DFT results

Mg6PdAu3 (P21/m)
functional: r²SCAN
DOS at E_F: 0.28 per eV per atom

Y4AuPTe2 (P2/m, #10)
functional: r2SCAN+rVV10
DOS at E_F: 0.60 per eV per atom

Y2Pt4ZnSi3 (P-4m2)
functional: r²SCAN
DOS at E_F: 0.44 per eV per atom

Ag4In3Sn (Pmm2, #25)
functional: r²SCAN
DOS at E_F: 0.29 per eV per atom

Y2UAs3 (I4/mmm, #139)
functional: r²SCAN
DOS at E_F: 0.29 per eV per atom

Ba7CuAu4 (Cm, #8)
functional: r²SCAN
DOS at E_F: 0.67 per eV per atom

Ba3AgGa2 (Cmmm, #65)
functional: r²SCAN
DOS at E_F: 0.49 per eV per atom

CrTeSe4 (P2/m)
functional: r2SCAN+rVV10
DOS at E_F: 0.27 per eV per atom

LaPt2Ge2 (P21/c)
functional: r²SCAN
DOS at E_F: 0.38 per eV per atom

MoCoNi2 (I-4m2, #119)
functional: r²SCAN
DOS at E_F: 0.66 per eV per atom

Mn2Pd5Pt5 (C2/m, #12)
functional: r²SCAN
DOS at E_F: 0.83 per eV per atom

Ca2LaBi5 (I4/mmm, #139)
functional: r2SCAN+rVV10
DOS at E_F: 0.50 per eV per atom

CoInGa2 (Cmcm, #63)
functional: r²SCAN
DOS at E_F: 0.37 per eV per atom

ZrNi3Zn9 (C2/m, #12)
functional: r²SCAN
DOS at E_F: 0.37 per eV per atom

Pd3Se2 (C2/c, #15)
functional: r²SCAN
DOS at E_F: 0.70 per eV per atom

HfTiAs (Pnma, #62)
functional: r²SCAN
DOS at E_F: 0.63 per eV per atom